Simulation summary

Calculations on Pd2Au2Bi(100) surface (P4/mbm, tetragonal) (10.8 Å thick layer) with PBEsol yield a surface energy of 1.16 J/m^2.
Calculations on SnGe3Se3Te(11-20) surface (R3m, rhombohedral) (10.1 Å thick layer) with PBEsol yield a surface energy of 0.37 J/m^2.
With PBEsol, we obtain for the (010) surface of Ti2WMoC4 (C2/m) (7.6 Å film) a surface energy of 3.38 J/m^2.
With r2SCAN+D3(BJ), we obtain for the (10-11) surface plane of tricalcium dinitride (Ca3N2) (P-3m1, trigonal) (8.9 Å thick layer) (remark: doubtful: it includes the strain energy of another functional's geometry) a surface energy of 0.97 J/m^2.
Calculations on the (010) surface of MgSnO2 (Ama2) (9.3 Å film) with SevenNet-l3i5 (machine-learned potential) yield a surface energy of 0.69 J/m^2.
With LDA, we obtain for AgCu2Al4(10-11) surface (R-3m, rhombohedral) (12.0 Å thick layer) (remark: doubtful: it includes the strain energy of another functional's geometry) a surface energy of 1.29 J/m^2.
With r²SCAN, we obtain for the (101) surface of FrAlGe (P4/nmm) (7.9 Å film) a surface energy of 0.39 J/m^2.
With optB86b-vdW, we obtain for Zr2Ta3C5(001) surface (I4/mmm, tetragonal) (11.3 Å thick layer) (remark: doubtful: it includes the strain energy of another functional's geometry) a surface energy of 1.93 J/m^2.
Calculations on ordered Sn0.5Ge3.5C(100) surface (I-4m2, tetragonal) (7.4 Å thick layer) with LDA (remark: doubtful: it includes the strain energy of another functional's geometry) yield a surface energy of 0.93 J/m^2.
With r2SCAN-L, we obtain for CsGaCl3(010) surface (P-1, triclinic) (13.3 Å thick layer) (remark: doubtful: it includes the strain energy of another functional's geometry) a surface energy of 0.13 J/m^2.
With HSE06, we obtain for the (110) surface of YScAgCu (F-43m) (4.8 Å film) (remark: doubtful: it includes the strain energy of another functional's geometry) a surface energy of 1.08 J/m^2.
With LDA, we obtain for the (10-11) surface of Ca4Ga2Al (R-3m) (8.7 Å film) (remark: doubtful: it includes the strain energy of another functional's geometry) a surface energy of 0.91 J/m^2.
With r2SCAN+SOC, we obtain for Zr4C2SbS(11-20) surface (P-6m2, hexagonal) (5.1 Å thick layer) (remark: doubtful: it includes the strain energy of another functional's geometry) a surface energy of 1.98 J/m^2.
With PET-OMat-S (machine-learned potential), we obtain for the (110) surface of Hf5TiRh4 (P4/mmm) (9.2 Å film) a surface energy of 1.38 J/m^2.
With HSE06, we obtain for VPdS2(11-20) surface (P-6m2, hexagonal) (7.7 Å thick layer) (remark: doubtful: it includes the strain energy of another functional's geometry) a surface energy of 1.09 J/m^2.
Calculations on ZrGa2Al3(001) surface (C2/c, monoclinic) (7.8 Å thick layer) with PET-MAD-S 1.6 (machine-learned potential) yield a surface energy of 0.97 J/m^2.
With BEEF-vdW, we obtain for Al2Cu(010) surface (P21/m, monoclinic) (9.7 Å thick layer) (remark: doubtful: it includes the strain energy of another functional's geometry) a surface energy of 1.06 J/m^2.
Calculations on Ti2Ru(100) surface (I4/mmm, tetragonal) (6.1 Å thick layer) with PET-OMat-S (machine-learned potential) yield a surface energy of 2.40 J/m^2.
With HSE06, we obtain for Hf2Ni4ZnGa(11-20) surface (P-3m1, trigonal) (10.1 Å thick layer) (remark: doubtful: it includes the strain energy of another functional's geometry) a surface energy of 2.01 J/m^2.
Calculations on Ni3Fe(110) surface (P4/mmm, tetragonal) (5.2 Å thick layer) with PET-OMat-S (machine-learned potential) yield a surface energy of 2.44 J/m^2.
With LDA, we obtain for the (100) surface of Rb2SiH5F (I4mm) (11.4 Å film) (remark: doubtful: it includes the strain energy of another functional's geometry) a surface energy of 0.25 J/m^2.
With PBEsol, we obtain for Cs2ZnSnTe4(100) surface (I-42m, tetragonal) (4.5 Å thick layer) a surface energy of 0.20 J/m^2.
With r2SCAN+SOC, we obtain for SrRh2(10-10) surface (P63/mmc, hexagonal) (14.0 Å thick layer) (remark: doubtful: it includes the strain energy of another functional's geometry) a surface energy of 1.14 J/m^2.
Calculations on the (110) surface of tetragonal GeP (I4mm) (10.0 Å film) with r2SCAN+D3(BJ) yield a surface energy of 0.80 J/m^2.
With PBEsol, we obtain for the (100) surface of CaRuCoAs2 (I-4m2) (7.9 Å film) a surface energy of 1.43 J/m^2.
With PET-OMat-S (machine-learned potential), we obtain for the (100) surface of La3Si2C2 (I4/mmm) (7.6 Å film) a surface energy of 0.91 J/m^2.
Calculations on CrRuIrGa(110) surface (F-43m, cubic) (6.3 Å thick layer) with LDA (remark: not the ground state; doubtful: it includes the strain energy of another functional's geometry) yield a surface energy of 2.69 J/m^2.
With EAM (force field), we obtain for Ti5MoCu2(100) surface (I4/mmm, tetragonal) (11.1 Å thick layer) a surface energy of 1.56 J/m^2.
Calculations on the (11-20) surface of MgPbSSe (P-6m2) (8.0 Å film) with SCAN (remark: doubtful: it includes the strain energy of another functional's geometry) yield a surface energy of 0.27 J/m^2.
With HISS, we obtain for the (11-20) surface of CrTiSiN (R3m) (5.8 Å film) (remark: doubtful: it includes the strain energy of another functional's geometry) a surface energy of 1.31 J/m^2.
With PBEsol, we obtain for CsHg2GaTe4(001) surface (I222, orthorhombic) (18.9 Å thick layer) a surface energy of 0.12 J/m^2.
Calculations on TiTa6W5(001) surface (Immm, orthorhombic) (6.8 Å thick layer) with HISS (remark: doubtful: it includes the strain energy of another functional's geometry) yield a surface energy of 3.44 J/m^2.